## RhRu, (10-11)-oriented slab, film thickness ca. 9 Å, Miller–Bravais indices {20-21} in the hexagonal parent, Pt substitution at the outermost Rh positions
r2SCAN results
D(E) averaged from about 0.2 eV below to about 0.2 eV above EF: 1.181 states/eV per atom

## GeIrMg (P4/nmm)
r²SCAN+rVV10 results
D(E) averaged from about 0.2 eV below to about 0.2 eV above EF: 0.393 states/eV per atom

## AuS4V2 (110) (Imm2), thickness t = 9.2 Å
PBEsol results
D(E) averaged from about 0.2 eV below to about 0.2 eV above EF: 0.513 states/eV per atom

## CuGaZr (P-6m2)
SCAN+rVV10 results
D(E) averaged from about 0.2 eV below to about 0.2 eV above EF: 0.280 states/eV per atom

## Ni3Sn (P63/mmc)
r2SCAN results
D(E) averaged from about 0.2 eV below to about 0.2 eV above EF: 0.567 states/eV per atom

## AsLa2Te (P4/mmm)
HSE03 results
D(E) averaged from about 0.2 eV below to about 0.2 eV above EF: 0.338 states/eV per atom
average band velocity magnitude at EF: 7.869 10⁵ m/s

## Al2Au2Sr (100) (P4/nmm), thickness t = 6.7 Å
WC results
remark: doubtful
D(E) averaged from about 0.2 eV below to about 0.2 eV above EF: 0.486 states/eV per atom

## CaIr2Sn2 (110) (P4/nmm), thickness t = 4.4 Å
HISS+SOC results
remark: doubtful
D(E) averaged from about 0.2 eV below to about 0.2 eV above EF: 0.325 states/eV per atom